Within optB88-vdW on rev-vdW-DF2 geometries, an ordered monolayer of the carboxylic acid C7H6O2 (R-COOH → RCOO* + H*, R = phenyl, H* on a surface anion) on bare rutile TiO2(110) (remark: this kind of calculation missed its lab check; sensitive to the slab's thickness; at one density or more, not every molecule is bonded to the surface; at one density or more, protons moved, so the layer isn't quite the equation's product) is found to have a packing density with the lowest energy per molecule (out of 2.61, 3.49 and 5.23) of 2.61 molecules/nm².